Crystal, Symmetry, Functional, Result
La2RuRhB2N2, P-4m2, r2SCAN, Rh 4d electron count per atom (filled states) 8.2; centre of gravity of the occupied Rh 4d states with respect to the Fermi energy -2.84 eV; B 2p electron count per atom (filled states) 2.0; centre of gravity of the occupied B 2p states with respect to the Fermi energy -4.28 eV; N 2p electron count per atom (filled states) 3.9; centre of gravity of the occupied N 2p states with respect to the Fermi energy -3.75 eV
CaMn2Cm2Ti2O12, P1, r²SCAN+U, Ti 3d electron count per atom (filled states) 1.9; occupied Ti 3d band center relative to the valence band maximum -3.71 eV; O 2p electron count per atom (filled states) 4.9; occupied O 2p band center relative to the valence band maximum -2.80 eV
Fr2SnSeS2, C2/m, r²SCAN+rVV10, Sn 5s electron count per atom (filled states) 1.2; occupied Sn 5s band center relative to the valence band maximum -7.76 eV; Sn 5p electron count per atom (filled states) 2.0; Se 4p electron count per atom (filled states) 4.9; occupied Se 4p band center relative to the valence band maximum -0.77 eV; S 3p electron count per atom (filled states) 4.9
MnScInTe3, Cmcm, r²SCAN+rVV10, In 5p electron count per atom (filled states) 1.1; Te 5s electron count per atom (filled states) 1.8; occupied Te 5s band center relative to the valence band maximum -11.11 eV; Te 5p electron count per atom (filled states) 4.6; occupied Te 5p band center relative to the valence band maximum -2.64 eV
TlInGa2I8, I-4m2, r²SCAN+rVV10, Ga 4s electron count per atom (filled states) 1.1; occupied Ga 4s band center relative to the valence band maximum -7.15 eV; Ga 4p electron count per atom (filled states) 1.8; I 5p electron count per atom (filled states) 5.2; occupied I 5p band center relative to the valence band maximum -1.55 eV
MoGaGe, Fdd2, r2SCAN, Mo 4d electron count per atom (filled states) 5.5; centre of gravity of the occupied Mo 4d states with respect to the Fermi energy -2.46 eV; Ga 4s electron count per atom (filled states) 1.0; centre of gravity of the occupied Ga 4s states with respect to the Fermi energy -6.89 eV; Ga 4p electron count per atom (filled states) 2.1; centre of gravity of the occupied Ga 4p states with respect to the Fermi energy -4.39 eV
CsCu2AtCl2, P21/m, r²SCAN+rVV10, Cl 3p electron count per atom (filled states) 5.7; occupied Cl 3p band center relative to the valence band maximum -3.56 eV
LaY2InN, P4/mmm, r2SCAN, In 5s electron count per atom (filled states) 1.1; centre of gravity of the occupied In 5s states with respect to the Fermi energy -5.66 eV; In 5p electron count per atom (filled states) 2.5; centre of gravity of the occupied In 5p states with respect to the Fermi energy -1.60 eV; N 2p electron count per atom (filled states) 4.1; centre of gravity of the occupied N 2p states with respect to the Fermi energy -3.66 eV
La2CoRu, P21/m, r2SCAN, Ru 4d electron count per atom (filled states) 7.4; centre of gravity of the occupied Ru 4d states with respect to the Fermi energy -2.08 eV
tin(IV) sulfate, C2/m, r²SCAN+rVV10, Sn 5s electron count per atom (filled states) 0.7; occupied Sn 5s band center relative to the valence band maximum -7.89 eV; Sn 5p electron count per atom (filled states) 0.9; occupied Sn 5p band center relative to the valence band maximum -5.67 eV; S 3p electron count per atom (filled states) 1.3; occupied S 3p band center relative to the valence band maximum -5.89 eV
Mg3AuZn2, Cmmm, r2SCAN, Au 5d electron count per atom (filled states) 9.8; centre of gravity of the occupied Au 5d states with respect to the Fermi energy -5.27 eV; Zn 3d electron count per atom (filled states) 10; centre of gravity of the occupied Zn 3d states with respect to the Fermi energy -7.71 eV
AuGe5Te4, Cm, r²SCAN+rVV10, Au 5d electron count per atom (filled states) 9.6; centre of gravity of the occupied Au 5d states with respect to the Fermi energy -4.66 eV; Ge 4s electron count per atom (filled states) 1.8; centre of gravity of the occupied Ge 4s states with respect to the Fermi energy -7.73 eV; Ge 4p electron count per atom (filled states) 2.3; centre of gravity of the occupied Ge 4p states with respect to the Fermi energy -3.82 eV
La4MgZn2Ga, R-3m, r2SCAN, La 5d electron count per atom (filled states) 2.5; centre of gravity of the occupied La 5d states with respect to the Fermi energy -1.42 eV; La 4f electron count per atom (filled states) 0.1; centre of gravity of the occupied La 4f states with respect to the Fermi energy -0.81 eV; Zn 3d electron count per atom (filled states) 9.9; centre of gravity of the occupied Zn 3d states with respect to the Fermi energy -7.10 eV
SrIr3Ge7, R-3c, r2SCAN, Ir 5d electron count per atom (filled states) 8.1; centre of gravity of the occupied Ir 5d states with respect to the Fermi energy -2.99 eV; Ge 4s electron count per atom (filled states) 1.5; centre of gravity of the occupied Ge 4s states with respect to the Fermi energy -8.49 eV; Ge 4p electron count per atom (filled states) 2.7; centre of gravity of the occupied Ge 4p states with respect to the Fermi energy -3.89 eV
TaMnCo, Imma, r2SCAN, Ta 5d electron count per atom (filled states) 4.1; centre of gravity of the occupied Ta 5d states with respect to the Fermi energy -2.70 eV; Mn 3d electron count per atom (filled states) 5.8; centre of gravity of the occupied Mn 3d states with respect to the Fermi energy -2.59 eV; Co 3d electron count per atom (filled states) 7.8; centre of gravity of the occupied Co 3d states with respect to the Fermi energy -2.69 eV
Ac2Ir5B4, Fmmm, r2SCAN, Ac 6d electron count per atom (filled states) 2.2; centre of gravity of the occupied Ac 6d states with respect to the Fermi energy -4.26 eV; Ac 5f electron count per atom (filled states) 0.6; centre of gravity of the occupied Ac 5f states with respect to the Fermi energy -3.94 eV; Ir 5d electron count per atom (filled states) 7.7; centre of gravity of the occupied Ir 5d states with respect to the Fermi energy -4.08 eV